Eu4ClF7 (space group P-43m) by PBE (remark: doubtful: it includes the strain energy of another functional's geometry) → mixing energy relative to EuF2 and EuCl2 in the Fm-3m structure 69.19 meV/atom